First-principles data

Formula	Case	Method	Remark	Decadic logarithm of the precursor uptake rate on Mo(110) divided by that on OH-terminated cristobalite SiO2 at 150 °C	Decadic logarithm of the precursor uptake rate on Mo(110) divided by that on OH-terminated cristobalite SiO2 at 250 °C	Decadic logarithm of the precursor uptake rate on Mo(110) divided by that on OH-terminated cristobalite SiO2 at 350 °C
bare Mo(110) versus α-cristobalite SiO2(101) with 4.9 single silanols per nm²	initial uptake of Mo(CO)6 with no inhibitor, precursor at 10 Pa	transition-state theory on rev-vdW-DF2//r²SCAN+rVV10 (no better than guessing on published processes)	this method missed its lab check on sticking probabilities; first steps on ideal surfaces, not a film's selectivity; this approach missed its lab check on selectivity; uptake on Mo(110) may be too high	15.5	13.3	11.7